Sr4AsSe2I (P2/m) by PET-OMat-S+D3(BJ) (machine-learned potential) -> formation energy -1.80 eV/atom
rhombohedral Ge₄P₅N₃ (R3, rhombohedral) by SCAN+rVV10 (remark: doubtful: it includes the strain energy of another functional's geometry) -> energy of mixing from GeN2 and GeP2 in the Pa-3 structure 141.1 meV/atom
tetragonal TaRuCu (I4mm, tetragonal) by r²SCAN-L -> formation energy -0.17 eV/atom
antifluorite K₂Te, +4.5% uniaxial strain parallel to [001] by MN12-SX -> calculated smallest direct gap 2.179 eV
tetragonal BaZrO₃ (I4/mcm, tetragonal), biaxially strained by +3% in the (001) plane by r2SCAN -> lowest optical phonon at the zone centre (negative if imaginary) -37.15 cm⁻¹, mean electronic relative permittivity 4.481, long-wavelength refractive index (mean over directions) 2.117, birefringence (extraordinary less ordinary index) 0.013; vs lab value: unstrained BaZrO3 (Pm-3m): electronic permittivity 4
tetragonal BeF₂ (I4̄2d, tetragonal) by HSE06 -> density 1.942 g/cm³, lattice constant a 4.771 Å, lattice constant c 7.064 Å; vs lab value: BeF2 (amorphous): density 1.986 g/cm³ (298 K)
tetragonal Ir₂PtRhAl₂ (P4mm, tetragonal) by PBEsol (remark: doubtful) -> density of states within about 0.4 eV of the Fermi level 0.798 states/eV per atom
monoclinic ordered CaS₀.₈Se₀.₂ (C2/m, monoclinic) by PET-OMat-S (machine-learned potential) -> lowest optical phonon at the zone centre (negative if imaginary) 99.72 cm⁻¹
NaCl-type MgTe, pressure: 2 GPa by QSGW -> calculated band gap 1.66 eV; vs lab value: MgTe (phase not stated) at ambient pressure: band gap 3.5 eV (approximate value)
monoclinic Ba₄Tl₃InBi₄ (Cm, monoclinic) by r2SCAN (remark: doubtful) -> mean electron effective mass 0.27 m_e
monoclinic Ga₂AlAsSe₂S (Cm, monoclinic) by PBE0-1/3 -> transverse speed of sound in a polycrystal 2.558 km/s, elastic Debye temperature 292.4 K
tetragonal ordered ZnGe₀.₅Si₀.₅N₂ (I4̄2m, tetragonal), -3% uniaxial strain parallel to [001] by PBEsol on HSE06 bands with spin–orbit coupling -> electron mobility at 300 K (mean over directions) 804.5 cm²/(V s), electron mobility at 300 K (along the stress) 625.1 cm²/(V s), electron mobility at 300 K (across the stress, on average) 894.2 cm²/(V s), hole mobility at 300 K (mean over directions) 37.92 cm²/(V s), hole mobility at 300 K (along the stress) 28.26 cm²/(V s), hole mobility at 300 K (across the stress, on average) 42.75 cm²/(V s)